Q: What does rSCAN give for digallium pentatelluride (Ga2Te5) (space group #87) (remark: doubtful: it includes the strain energy of another functional's geometry)?
A: The formation enthalpy is -0.30 eV atom⁻¹.

Task: estimate the vdW-DF-cx result for H3Lu3SeTe2 (space group #155).
Answer: formation enthalpy -1.24 eV atom⁻¹

Task: estimate the DFT (r2SCAN) result for ordered Sn0.5Si2.5C (space group #111).
Answer: formation enthalpy 0.43 eV atom⁻¹

Task: estimate the SevenNet-l3i5+D3(BJ) (machine-learned potential) result for RbLiSnBr6 (space group P312).
Answer: formation enthalpy -1.33 eV atom⁻¹